{"formula": "amorphous phase of InGaZnO4 (270 K/ps quench)", "case": "In atom (bonded to 5 O; 3.09 Å from the defect) at interstitial H (charge +1; as a hydroxyl; nearest metals In at 2.7 Å, Zn at 2.8 Å, In at 2.8 Å, In at 3.1 Å and In at 3.1 Å)", "xc": "LAK on r2SCAN geometries", "remark": "such values missed their lab check, which had only other elements; a learned potential made the glass; includes a lasting rearrangement of the glass", "¹¹⁵In NQCC (C_Q) [MHz]": 310}